First-principles data

At the rigid-ion Morse (force field) level, rhombohedral BaTiO3 (R3m) (-1.6% biaxial strain in the (10-10) plane) (remark: doubtful) shows a lowest zone-centre optic mode frequency (negative when imaginary) of 190.9 cm^-1.